Computed values

Task: estimate the SG4 result for MgAuCu2 in No. 139.
Answer: E_f -0.21 eV atom⁻¹

Q: What does HSE06 give for CaZr2TeO8 in No. 65 ((001)-plane biaxial strain: +3%)?
A: The theoretical energy band gap is 3.66 eV.

Task: estimate the LDA result for V3Zn in P4/mmm.
Answer: lowest zone-centre optic mode frequency (negative when imaginary) 175.1 cm-1

Q: What does HSE06 give for Sr4BeCdP2As2 in No. 6?
A: The average volume per atom is 28.1 Å³ per atom.

Q: What does r²SCAN give for In3Al2As5 in No. 160 (under 3 GPa pressure)?
A: The average volume per atom is 25.1 Å³ per atom.

Task: estimate the HSE12s result for LaNiGe in No. 109.
Answer: theoretical energy band gap 0.00 eV

Task: estimate the MACE-MPA-0 (machine-learned potential) result for Zr4Ta4ZnAu3 in No. 107.
Answer: polycrystalline shear modulus in the Voigt-Reuss-Hill approximation 44.43 GPa, Young's modulus (Voigt–Reuss–Hill average) 120.5 GPa, C11 202.6 GPa, C12 88.41 GPa, C13 119.2 GPa and C33 207.8 GPa

Q: What does r²SCAN give for M'-lutetium tantalate in No. 13 (with the lattice vectors of InTaO4)?
A: The theoretical smallest direct gap is 4.812 eV.

Q: What does r²SCAN give for silver tantalate in No. 12 (remark: without LO-TO splitting)?
A: The ω_max(Γ) is 927 cm-1.

Q: What does GGA-PBEsol give for FeRh2Sb in I4/mmm?
A: The average volume per atom is 14.5 Å³ per atom.

Task: estimate the r²SCAN result for CSi5 in No. 156.
Answer: near-Fermi-level density of states (DOS, window half-width ≈ 0.2 eV) 0.069 states/eV per atom

Q: What does HSE06 give for Ti2CuAl5 in No. 123?
A: The theoretical energy band gap is 0.00 eV.

Task: estimate the r2SCAN+SOC result for ZnZr3Ti2 in P4/mmm.
Answer: near-Fermi-level density of states (DOS, window half-width ≈ 0.2 eV) 1.329 states/eV per atom

Q: What does LDA give for CoNiCd2 in No. 123?
A: The near-Fermi-level density of states (DOS, window half-width ≈ 0.2 eV) is 1.253 states/eV per atom, the ⟨v_F⟩ is 2.263 10⁵ m/s, the spin polarisation of the electronic states near the Fermi level is -69.06 % and the largest on-site spin moment is 1.182 Bohr magnetons.

Q: What does HSE06 give for ZrTi3Ge2 in No. 107 (remark: doubtful: it includes the strain energy of another functional's geometry)?
A: The E_f is -0.69 eV atom⁻¹.

Task: estimate the r²SCAN result for FeGa2Si in No. 194 ((0001)-plane biaxial strain: -3.6%).
Answer: lattice parameter a 3.831 angstrom, lattice parameter c 8.042 angstrom, D_calc 7.258 g/cm3, mean nearest-neighbour distance 2.384 angstrom, d_min(Fe–first shell) 2.212 angstrom and distance from Fe to its farthest first-shell neighbor 2.652 angstrom

Q: What does r²SCAN give for Si5C3Ge2 in No. 44 (remark: doubtful: it relaxed to a cell whose proportions differ from the given one's by over 8%)?
A: The average volume per atom is 13.8 Å³ per atom.

Task: estimate the r²SCAN result for cubic spinel germanium(IV) nitride (ε = +3% along [111], all other strain components zero).
Answer: energy relative to the unstrained structure 15.12 meV atom⁻¹ and uniaxial stress σ (positive in tension) 15.87 GPa

Q: What does r²SCAN give for Sc2ZnGeO6 in No. 146 (+5.4% shear deformation between [11-20] and [1-100])?
A: The low-frequency dielectric constant is 18.1.

Q: What does LDA give for Y4Ru3In in No. 123 (with the lattice vectors of Sc4Ru3In)?
A: The near-Fermi-level density of states (DOS, window half-width ≈ 0.2 eV) is 0.526 states/eV per atom.

Task: estimate the GGA-PBEsol result for BaAu4ZnIn in No. 119.
Answer: theoretical energy band gap 0.00 eV

Q: What does r2SCAN+D3(BJ) give for SnMoS4 in No. 38?
A: The near-Fermi-level density of states (DOS, window half-width ≈ 0.2 eV) is 0.309 states/eV per atom.

Task: estimate the HSE06 result for LiAgBiAsO6 in R3 (remark: doubtful: the cell and its end members may not have kept one structure).
Answer: enthalpy of mixing ΔH_mix from the C2 end members Ag2BiAsO6 and Li2BiAsO6 12.31 meV atom⁻¹

Task: estimate the PET-MAD-S 1.6 (machine-learned potential) result for TiRuCu in I4mm (remark: without LO-TO splitting).
Answer: ω_max(Γ) 264 cm-1